Au3CdNiSe4 (space group P-43m) by SevenNet-0 (machine-learned potential) -> average volume per atom 25.9 A^3/atom